With SevenNet-0 (machine-learned potential), we obtain for K2BiF6 [P-3m1] a heat of formation of -2.5 eV atom⁻¹.
With HSE06, we obtain for MgGeAs2 [I-42d] an atomic volume of 25 A^3/atom.
Calculations on CsK3H4 [I4/mmm] (+2.4% biaxial strain in the (001) plane) with r2SCAN+D3(BJ) yield a static dielectric constant κ of 13.
Calculations on SrPd2SiAs [I4mm] with PBEsol yield a N(E) within ~0.2 eV of E_F of 0.472 states/eV per atom, a G_H of 44.11 GPa, a Young's modulus (Voigt–Reuss–Hill average) of 115.7 GPa, an elastic stiffness coefficient c11 of 170.7 GPa, an elastic stiffness coefficient c12 of 46.39 GPa and an elastic stiffness coefficient c13 of 81.34 GPa.
With PBEsol, we obtain for Ru2PdAl2 [Fmm2] a N(E) within ~0.4 eV of E_F of 0.956 states/eV per atom and a Γ-point frequency of the computational cell's topmost phonon branch of 370.3 cm⁻¹.
With HSE06, we obtain for ordered Mg0.25Zn0.75S0.25Te0.25Se0.5 [Pmm2] (remark: doubtful: it includes the strain energy of another functional's geometry) an energy relative to the composition-weighted average of MgZn3SSe3 and MgZn3STe3 in their Pmm2 forms of 13.49 meV/atom.
Calculations on CaPdCu2 [R3m] with PET-OMat-S (machine-learned potential) yield an atomic volume of 19 A^3/atom.
Calculations on Ag7Pt [Fm-3m] (lattice parameters set to Rh7Pt values) with PBEsol yield a N(E) within ~0.2 eV of E_F of 0.229 states/eV per atom.
With HSE06, we obtain for HfZrCoNi [Amm2] an atomic volume of 16 A^3/atom.
Calculations on Ti2Ge [P4/nmm] with LDA yield a N(E) within ~0.2 eV of E_F of 0.843 states/eV per atom.
Calculations on WSi2C3 [P3m1] with PBEsol (remark: without LO-TO splitting) yield a highest optical phonon frequency at Γ of 794 cm⁻¹.
Calculations on Ba2GaO3Cl [P4/nmm] with r2SCAN+D3(BJ) yield an electron effective mass m* of 0.39 m₀.